First-principles data

rev-vdW-DF2 predicts that a (001)-oriented surface of As₄SeTi₄Zn (I4/mmm, #139) (10.1-Å-thick slab) (remark: doubtful: it includes the strain energy of another functional's geometry) has an E_surf of 0.61 J/m^2.

GGA-PBEsol gives a (100)-oriented surface of O₄TaW (Cmmm, #65) (7.0-Å-thick slab) an E_surf of 1.51 J/m^2.

r2SCAN+D3(BJ) predicts that a (11-20)-oriented surface of ordered Hg₀.₈Zn₀.₂S (R3m, #160) (4.2-Å-thick slab) (remark: doubtful: it includes the strain energy of another functional's geometry) has an E_surf of 0.31 J/m^2.

PET-MAD-S 1.6 (machine-learned potential) gives a (001)-oriented surface of Ni₂RuSi₆ (Immm, #71) (5.8-Å-thick slab) an E_surf of 1.75 J/m^2.

PET-MAD-S 1.6 (machine-learned potential) gives a (10-10)-oriented surface of wurtzite CdSe (P6₃mc, #186) (11.2-Å-thick slab) an E_surf of 0.32 J/m^2.

As measured, the (001) surface of MgO (Fm-3m) has a surface energy of 1.2 J/m² ((001) face, extrapolated to 0 K, cleavage or contact angle). GGA-PBEsol predicts that a (001)-oriented surface of rock salt MgO (12.6-Å-thick slab) has an E_surf of 1.01 J/m^2.

MACE-MPA-0 (machine-learned potential) gives a (100)-oriented surface of Al₂NbNi (I-4m2, #119) (7.6-Å-thick slab) an E_surf of 1.67 J/m^2.

SevenNet-0 (machine-learned potential) predicts that a (010)-oriented surface of NbO₄Ti (Cmmm, #65) (3.4-Å-thick slab) has an E_surf of 0.87 J/m^2.

PET-MAD-S 1.6 (machine-learned potential) predicts that the (11-20) surface of MgAl7 (R-3m) (4.3 Å film) has an E_surf of 0.97 J/m^2.

LAK predicts that the (010) surface of Al2GeSiO7 (Cm) (11.8 Å film) (remark: doubtful: it includes the strain energy of another functional's geometry) has an E_surf of 1.93 J/m^2.

DFT-LDA gives a (11-20)-oriented surface of AsGaInP (R3m, #160) (6.2-Å-thick slab) an E_surf of 0.82 J/m^2.

AM05 gives a (11-20)-oriented surface of As₂Ga₂InSb (P3m1, #156) (4.3-Å-thick slab) (remark: doubtful: it includes the strain energy of another functional's geometry) an E_surf of 0.40 J/m^2.

GGA-PBEsol gives a (11-20)-oriented surface of Al₃CoCu (P3m1, #156) (8.1-Å-thick slab) an E_surf of 1.79 J/m^2.

revPBE gives a (111)-oriented surface of L12 MnPt₃ (4.5-Å-thick slab) (remark: doubtful: it includes the strain energy of another functional's geometry) an E_surf of 1.38 J/m^2.

MACE-MPA-0 (machine-learned potential) predicts that a (11-20)-oriented surface of CHfNZr (R3m, #160) (9.7-Å-thick slab) has an E_surf of 2.84 J/m^2.

DFT-LDA predicts that a (110)-oriented surface of C₂HfTa (P4/mmm, #123) (4.5-Å-thick slab) (remark: doubtful: it includes the strain energy of another functional's geometry) has an E_surf of 2.21 J/m^2.